| Crystal | System | Functional | Remark | Fermi level above the amorphous InGaZnO₄ VBM at which charge states +5 and +3 have equal formation energy [eV] |
|---|---|---|---|---|
| an O vacancy with added N near the interface of amorphous SiO2 on amorphous InGaZnO4 | 5.6 Å into the amorphous SiO2 from interface 1 | HSE06 hybrid DFT | one site in one model; the passivant doesn't stay bonded at the defect; includes a wider rearrangement of the stack; an unsure charge correction; its depth differs with its charge; this method missed its lab check | 0.32 |